First-principles data

According to r2SCAN, Ti$_3$In in Pm$\bar{3}$m has an electric field gradient V$_{zz}$ at Ti of -1.39 ×10²¹ V/m², a Ti-site field-gradient asymmetry parameter of 0.00, a magnitude of e²qQ/h at the Ti site of 8.31 MHz, a frequency of the uppermost Ti NQR line of 1.78 MHz and an electric field gradient V$_{zz}$ at In of 0.00 ×10²¹ V/m².
At the r2SCAN level, V$_2$Ru$_5$Si in Pbam shows an electric field gradient V$_{zz}$ at V of -1.99 ×10²¹ V/m², a V-site field-gradient asymmetry parameter of 0.88, a magnitude of e²qQ/h at the V site of 2.50 MHz, a frequency of the uppermost V NQR line of 0.491 MHz, an electric field gradient V$_{zz}$ at Si of 2.32 ×10²¹ V/m² and a Si-site field-gradient asymmetry parameter of 0.14.
According to r2SCAN, Y$_3$Pt$_2$AgIn$_3$ in P$\bar{6}$2m has an electric field gradient V$_{zz}$ at Y of 5.52 ×10²¹ V/m², an Y-site field-gradient asymmetry parameter of 0.09, an electric field gradient V$_{zz}$ at Ag of 5.67 ×10²¹ V/m², an Ag-site field-gradient asymmetry parameter of 0.00, an electric field gradient V$_{zz}$ at In of -10.3 ×10²¹ V/m² and an In-site field-gradient asymmetry parameter of 0.38.
At the r2SCAN+rVV10 level, SrFeB in P4/nmm shows an electric field gradient V$_{zz}$ at B of 1.31 ×10²¹ V/m², a B-site field-gradient asymmetry parameter of 0.00, a magnitude of e²qQ/h at the B site of 1.29 MHz and a frequency of the uppermost B NQR line of 0.644 MHz.
According to r2SCAN, W$_2$Ru$_3$Ga in P4/mmm has an electric field gradient V$_{zz}$ at W of 10.3 ×10²¹ V/m², a W-site field-gradient asymmetry parameter of 0.00, an electric field gradient V$_{zz}$ at Ga of -1.70 ×10²¹ V/m², a Ga-site field-gradient asymmetry parameter of 0.00, a magnitude of e²qQ/h at the Ga site of 7.02 MHz and a frequency of the uppermost Ga NQR line of 3.51 MHz.
At the r2SCAN+U level, NaNiAlF$_6$ in P4$_2$nm shows an electric field gradient V$_{zz}$ at Na of -0.62 ×10²¹ V/m², a Na-site field-gradient asymmetry parameter of 0.58, a magnitude of e²qQ/h at the Na site of 1.56 MHz, a frequency of the uppermost Na NQR line of 0.821 MHz, an electric field gradient V$_{zz}$ at Ni of 0.66 ×10²¹ V/m² and a Ni-site field-gradient asymmetry parameter of 0.47.
At the r2SCAN level, Y2Mg3Pd2 in C2/m shows an electric field gradient V$_{zz}$ at Y of -3.11 ×10²¹ V/m², an Y-site field-gradient asymmetry parameter of 0.54, an electric field gradient V$_{zz}$ at Pd of 5.58 ×10²¹ V/m², a Pd-site field-gradient asymmetry parameter of 0.72, a magnitude of e²qQ/h at the Pd site of 89.0 MHz and a frequency of the uppermost Pd NQR line of 24.7 MHz.
At the r2SCAN+U level, monoclinic SrNiReO6 in C2 shows an electric field gradient V$_{zz}$ at Sr of -3.26 ×10²¹ V/m², a Sr-site field-gradient asymmetry parameter of 0.25, a magnitude of e²qQ/h at the Sr site of 24.1 MHz, a frequency of the uppermost Sr NQR line of 3.99 MHz, an electric field gradient V$_{zz}$ at Ni of -2.05 ×10²¹ V/m² and a Ni-site field-gradient asymmetry parameter of 0.37.
According to r2SCAN, Hf$_4$MnNiP$_2$ in Pm has an electric field gradient V$_{zz}$ at Mn of 4.41 ×10²¹ V/m², a Mn-site field-gradient asymmetry parameter of 0.31, a magnitude of e²qQ/h at the Mn site of 35.2 MHz, a frequency of the uppermost Mn NQR line of 10.4 MHz, an electric field gradient V$_{zz}$ at Ni of 2.93 ×10²¹ V/m² and a Ni-site field-gradient asymmetry parameter of 0.84.
At the r2SCAN level, Ca$_4$ScTa$_3$N$_8$ in R$\bar{3}$m shows an electric field gradient V$_{zz}$ at Sc of 0.81 ×10²¹ V/m², a Sc-site field-gradient asymmetry parameter of 0.00, a magnitude of e²qQ/h at the Sc site of 4.30 MHz, a frequency of the uppermost Sc NQR line of 0.921 MHz, an electric field gradient V$_{zz}$ at Ta of 8.97 ×10²¹ V/m² and a Ta-site field-gradient asymmetry parameter of 0.17.
According to r2SCAN, Li3BaFeN3 in R-3 has an electric field gradient V$_{zz}$ at Li of 0.141 ×10²¹ V/m², a Li-site field-gradient asymmetry parameter of 0.88, a magnitude of e²qQ/h at the Li site of 0.136 MHz, a frequency of the uppermost Li NQR line of 0.076 MHz, an electric field gradient V$_{zz}$ at Ba of -15.0 ×10²¹ V/m² and a Ba-site field-gradient asymmetry parameter of 0.00.
According to r2SCAN, Na$_2$Ca$_3$BiO$_6$ in C2/m has an electric field gradient V$_{zz}$ at Na of 0.28 ×10²¹ V/m², a Na-site field-gradient asymmetry parameter of 0.09, a magnitude of e²qQ/h at the Na site of 0.707 MHz, a frequency of the uppermost Na NQR line of 0.354 MHz, an electric field gradient V$_{zz}$ at Bi of -6.74 ×10²¹ V/m² and a Bi-site field-gradient asymmetry parameter of 0.58.
At the r2SCAN+rVV10 level, trigonal selenium shows an electric field gradient V$_{zz}$ at Se of -54.0 ×10²¹ V/m² and a Se-site field-gradient asymmetry parameter of 0.35.
At the r2SCAN level, ScPd6In5 in Cmmm shows an electric field gradient V$_{zz}$ at Sc of -0.36 ×10²¹ V/m², a Sc-site field-gradient asymmetry parameter of 0.95, a magnitude of e²qQ/h at the Sc site of 1.93 MHz and a frequency of the uppermost Sc NQR line of 0.374 MHz.
According to r2SCAN, Na$_2$Zn$_2$Si$_2$O$_7$ in Ama2 has an electric field gradient V$_{zz}$ at Zn of 5.84 ×10²¹ V/m², a Zn-site field-gradient asymmetry parameter of 0.91, a magnitude of e²qQ/h at the Zn site of 17.2 MHz, a frequency of the uppermost Zn NQR line of 4.62 MHz, an electric field gradient V$_{zz}$ at Si of 2.03 ×10²¹ V/m² and a Si-site field-gradient asymmetry parameter of 0.83.
According to r2SCAN, CeCuS$_2$ in P2$_1$/c has an electric field gradient V$_{zz}$ at Cu of 2.09 ×10²¹ V/m², a Cu-site field-gradient asymmetry parameter of 0.07, a magnitude of e²qQ/h at the Cu site of 11.1 MHz and a frequency of the uppermost Cu NQR line of 5.57 MHz.